{"compound": "SnTaTe6Ti", "system": "isolated sheet", "method": "PBEsol", "remark": "doubtful", "WF [eV]": 4.8}